We ran r²SCAN+rVV10 on Fm-3m AgBr(100) on I41/amd ZrSiO4(110) and found that its ideal work of separation is 0.446 J m⁻², its shortest interfacial contact distance is 2.34 Å and its interface dipole potential step ΔV is -0.299 eV. We ran r²SCAN+rVV10 on orthorhombic Co$_{2}$Si(100)/orthorhombic OsAs$_{2}$(010) (remark: this method failed a lab check: work of separation) and found that its ideal work of separation is 3.14 J m⁻². We ran r²SCAN+rVV10 on hexagonal Nb$_{2}$AlC(0001)/cubic KZnF$_{3}$(110), fit 2 (remark: this method failed a lab check: work of separation) and found that its ideal work of separation is 1.71 J m⁻². When trigonal BaZnO$_{2}$(10$\bar{1}$0)/TiO$_{2}$(110) (P4$_{2}$/mnm) is calculated with r²SCAN+rVV10, the ideal work of separation is 1.94 J m⁻², the shortest interfacial contact distance is 1.75 Å and the interface dipole potential step ΔV is -1.83 eV. When F-43m GaN(110) on P42/mnm SnO2(110) is calculated with r²SCAN+rVV10, the ideal work of separation is 1.09 J m⁻², the shortest interfacial contact distance is 1.92 Å and the interface dipole potential step ΔV is -0.261 eV. When tetragonal In(101)/tetragonal Zr$_{3}$Te(110) is calculated with r²SCAN+rVV10, the ideal work of separation is 3.04 J m⁻², the shortest interfacial contact distance is 2.98 Å and the Φ(film) − Φ(substrate) is 0.494 eV. We ran r²SCAN+rVV10 on bilayer KF(H2O)2 and found that its W$_{sep}$ is 0.778 J m⁻², its shear stiffness K$_{s}$ is 47.2 GPa/nm and its interlayer distance between facing atomic planes is 0.321 Å. When monoclinic Gd$_{3}$BiO$_{3}$(100)/tetragonal InGaAs$_{2}$(100) [zincblende (110)] is calculated with r²SCAN+rVV10, the ideal work of separation is 1.21 J m⁻², the shortest interfacial contact distance is 2.25 Å and the interface dipole potential step ΔV is -1.14 eV. When two-layer LiAlP$_{2}$S$_{6}$ is calculated with r²SCAN+rVV10 (remark: this method failed a lab check: work of separation), the W$_{sep}$ is 0.215 J m⁻². When tetragonal TiAl$_{3}$(001)/cubic Cu$_{3}$NbS$_{4}$(100) is calculated with r²SCAN+rVV10 (remark: this method failed a lab check: work of separation), the ideal work of separation is 1.62 J m⁻². When Fm-3m RbCl(110) on P213 ZrOS(110) is calculated with r²SCAN+rVV10, the ideal work of separation is 0.561 J m⁻², the shortest interfacial contact distance is 2.55 Å and the interface dipole potential step ΔV is -1.76 eV. When rhombohedral Bi(0001)/cubic Ag(111) is calculated with r²SCAN+rVV10, the ideal work of separation is 0.972 J m⁻², the shortest interfacial contact distance is 2.83 Å and the Φ(film) − Φ(substrate) is -0.579 eV. When cubic TiRu(110)/cubic Ir$_{2}$P(110) is calculated with r²SCAN+rVV10, the ideal work of separation is 4.80 J m⁻², the shortest interfacial contact distance is 2.44 Å and the Φ(film) − Φ(substrate) is -0.683 eV. We ran r²SCAN+rVV10 on cubic Ag(100)/rhombohedral TlErS$_{2}$(0001), fit 2 (remark: this method failed a lab check: work of separation) and found that its ideal work of separation is 0.499 J m⁻². We ran r²SCAN+rVV10 on cubic Au(100)/orthorhombic SrIn$_{2}$O$_{4}$(100) (remark: this method failed a lab check: work of separation) and found that its ideal work of separation is 1.52 J m⁻². We ran r²SCAN+rVV10 on rhombohedral CdCN$_{2}$(01$\bar{1}$2)/trigonal La$_{2}$O$_{2}$Se(0001) and found that its ideal work of separation is 0.922 J m⁻², its shortest interfacial contact distance is 2.30 Å and its interface dipole potential step ΔV is 0.586 eV. When cubic CaTe(100)/cubic BaS(100) is calculated with r²SCAN+rVV10, the ideal work of separation is 0.868 J m⁻², the shortest interfacial contact distance is 3.01 Å and the interface dipole potential step ΔV is 1.35 eV. When cubic LiF(100)/orthorhombic BiInO$_{3}$(100) is calculated with r²SCAN+rVV10, the ideal work of separation is 0.480 J m⁻², the shortest interfacial contact distance is 1.97 Å and the interface dipole potential step ΔV is -0.168 eV. We ran r²SCAN+rVV10 on Fm-3m Cu(100) on Pnma CaSnO3(010) (remark: this method failed a lab check: work of separation) and found that its ideal work of separation is 1.78 J m⁻². We ran r²SCAN+rVV10 on Fm-3m Cu(110) on P42/mnm TiO2(100) (remark: this method failed a lab check: work of separation) and found that its ideal work of separation is 1.03 J m⁻². When tetragonal In(110)/cubic HoTe(100) is calculated with r²SCAN+rVV10, the ideal work of separation is 0.979 J m⁻², the shortest interfacial contact distance is 3.11 Å and the Φ(film) − Φ(substrate) is 0.843 eV. We ran r²SCAN+rVV10 on orthorhombic YCuS$_{2}$(101)/tetragonal LaOF(101) and found that its ideal work of separation is 0.905 J m⁻², its shortest interfacial contact distance is 1.90 Å and its interface dipole potential step ΔV is 1.53 eV. When orthorhombic IrSi(101)/cubic Au(111), fit 2 is calculated with r²SCAN+rVV10, the ideal work of separation is 2.58 J m⁻², the shortest interfacial contact distance is 2.39 Å and the Φ(film) − Φ(substrate) is -0.0856 eV. When Pm-3m Sc3InN(111) on R3m NiS(11-20) is calculated with r²SCAN+rVV10, the ideal work of separation is 3.48 J m⁻², the shortest interfacial contact distance is 2.45 Å and the Φ(film) − Φ(substrate) is -1.64 eV. When tetragonal Zr$_{5}$Te$_{4}$(110)/tetragonal CoPt(001) is calculated with r²SCAN+rVV10, the ideal work of separation is 2.26 J m⁻², the shortest interfacial contact distance is 2.59 Å and the Φ(film) − Φ(substrate) is -1.67 eV. When cubic GaAs(110)/tetragonal CuInS$_{2}$(101), fit 2 is calculated with r²SCAN+rVV10, the ideal work of separation is 0.756 J m⁻², the shortest interfacial contact distance is 2.27 Å and the interface dipole potential step ΔV is -0.418 eV. We ran r²SCAN+rVV10 on tetragonal PrOI(001)/cubic Ge(110), fit 2 and found that its ideal work of separation is 0.120 J m⁻², its shortest interfacial contact distance is 3.87 Å and its interface dipole potential step ΔV is -0.324 eV. We ran r²SCAN+rVV10 on tetragonal TiH$_{2}$(112)/tetragonal AgGaTe$_{2}$(110) (remark: this method failed a lab check: work of separation) and found that its ideal work of separation is 1.19 J m⁻². When cubic CdF$_{2}$(110)/tetragonal BaSrTi$_{2}$O$_{6}$(100) [perovskite (110)] is calculated with r²SCAN+rVV10, the ideal work of separation is 1.54 J m⁻², the shortest interfacial contact distance is 2.09 Å and the interface dipole potential step ΔV is -1.11 eV. When rhombohedral PtCoO$_{2}$(01$\bar{1}$2)/orthorhombic Ba$_{3}$P$_{4}$(110) is calculated with r²SCAN+rVV10 (remark: this method failed a lab check: work of separation), the ideal work of separation is 1.62 J m⁻². When cubic RuAl(110)/hexagonal AgAlO$_{2}$(10$\bar{1}$0) is calculated with r²SCAN+rVV10 (remark: this method failed a lab check: work of separation), the ideal work of separation is 1.89 J m⁻². We ran r²SCAN+rVV10 on orthorhombic V$_{3}$B$_{4}$(001)/orthorhombic YCuS$_{2}$(100) (remark: this method failed a lab check: work of separation) and found that its ideal work of separation is 1.51 J m⁻².